monoclinic yttrium iron sulfide Y2FeS4 [#8] | r²SCAN+rVV10 | ρ 4.06 g/cc | energy relative to competing phases 75 meV atom⁻¹ | cohesive energy Ec 5.51 eV atom⁻¹